Simulation summary

Within PET-OMat-S (machine-learned potential), InAl₃As₃P (#6) is found to have a polycrystalline transverse sound velocity of 3.082 km s⁻¹ and a Debye temperature derived from elastic moduli of 353.0 K.